Simulation summary

compound  space group  method  occupation n_3d per Ti atom  occupied Ti 3d band center relative to the Fermi level [eV]  occupation n_3d per Co atom  occupied Co 3d band center relative to the Fermi level [eV]  occupation n_5s per In atom  occupied In 5s band center relative to the Fermi level [eV]
Ti3Co4In  R-3m  r²SCAN  2.9  -2.24  7.8  -2.26  1.2  -6.81